{"compound": "Na2MgZnAs2", "space_group": "P-4m2", "system": "-2% biaxial strain in the (001) plane", "method": "PBEsol", "remark": "without LO-TO splitting", "highest optical phonon frequency at Γ [cm⁻¹]": 315}
{"compound": "HfTiTe4", "space_group": "P-4m2", "method": "MACE-MPA-0 (machine-learned potential)", "remark": "without LO-TO splitting", "highest optical phonon frequency at Γ [cm⁻¹]": 155}
{"compound": "ordered Mg0.25Hg0.25Zn0.5Te", "space_group": "No. 115", "system": "-2.25% strain along the [100] axis, no transverse cell relaxation", "method": "PET-OMat-S (machine-learned potential)", "remark": "without LO-TO splitting", "highest optical phonon frequency at Γ [cm⁻¹]": 280}
{"compound": "Al2 Ba1 Te4", "space_group": "No. 97", "method": "revPBE", "remark": "without LO-TO splitting", "highest optical phonon frequency at Γ [cm⁻¹]": 337}
{"compound": "Al1 O3 Sc1", "space_group": "No. 155", "method": "LDA", "remark": "without LO-TO splitting", "highest optical phonon frequency at Γ [cm⁻¹]": 692}
{"compound": "BN", "system": "sheet, +2.4% uniaxial strain along a shortest lattice vector, other dimensions held", "method": "r²SCAN", "remark": "without LO-TO splitting", "highest optical phonon frequency at Γ [cm⁻¹]": 1323}
{"compound": "Cl1 P1 Zr1", "space_group": "No. 156", "system": "-2.4% biaxial strain parallel to (0001)", "method": "PBE+D3(BJ)", "remark": "without LO-TO splitting", "highest optical phonon frequency at Γ [cm⁻¹]": 373}
{"compound": "Ag7 Zn1", "space_group": "No. 25", "method": "MACE-MPA-0 (machine-learned potential)", "remark": "without LO-TO splitting", "highest optical phonon frequency at Γ [cm⁻¹]": 151}
{"compound": "L12 YAl3", "method": "LDA", "remark": "without LO-TO splitting", "highest optical phonon frequency at Γ [cm⁻¹]": 302}
{"compound": "ordered Ge0.75Si0.25", "space_group": "No. 187", "system": "+3% [0001] uniaxial strain", "method": "Tersoff (force field)", "remark": "without LO-TO splitting", "highest optical phonon frequency at Γ [cm⁻¹]": 422}
{"compound": "BaCaTi2O6", "space_group": "P4mm", "method": "rigid-ion Morse (force field)", "remark": "doubtful; without LO-TO splitting", "highest optical phonon frequency at Γ [cm⁻¹]": 764}
{"compound": "As2 B1 Ga1", "space_group": "No. 160", "method": "PET-OMAD-S (machine-learned potential)", "remark": "without LO-TO splitting", "highest optical phonon frequency at Γ [cm⁻¹]": 627}